compound	case	functional	remark	thermochemical threshold at 0 K [eV]
the gas-phase ion-pair formation e⁻ + ZnEt(OEt) → Zn(OEt)⁻ + C2H5⁺ + e⁻	-	CCSD(T)//ωB97X-D3(BJ)	not checked against measurements	9.45
gas-phase ion-pair formation e⁻ + Mo(NtBu)2(OH)2 → Mo(NtBu)(OH)2⁻ + NtBu⁺ (rearranged) + e⁻	-	r2SCAN-D4//ωB97X-D3(BJ)	not checked against measurements	9.73
gas-phase ion-pair formation e⁻ + Hf(OtBu)4 → Hf(OtBu)3⁺ + OtBu⁻ + e⁻	-	r2SCAN-D4//ωB97X-D3(BJ)	not checked against measurements	8.92
I-atom loss on electron ionization of gaseous SiBrI2 (products: SiBrI⁺ + I + 2 e⁻)	-	CCSD(T)//ωB97X-D3(BJ)	not checked against measurements	10.35
gas-phase dissociative electron attachment e⁻ + Ge(NHMe)(NEtMe) → Ge(NHMe) + NEtMe⁻	-	r2SCAN-D4//ωB97X-D3(BJ)	not checked against measurements	2.32
gas-phase dissociative ionization e⁻ + tBuF → tBu + F⁺ + 2 e⁻	parent molecule: tert-butyl fluoride	CCSD(T)//ωB97X-D3(BJ)	-	22.30
gas-phase ion-pair formation e⁻ + Si(NMe2)(OMe)2 → Si(NMe2)(OMe)⁺ + OCH3⁻ + e⁻	-	ωB97M-V//ωB97X-D3(BJ)	not checked against measurements	9.22
PH2⁺ + SH + 2e⁻ channel in electron ionization of gas-phase PH2(SH)	-	CCSD(T)//ωB97X-D3(BJ)	not checked against measurements	12.53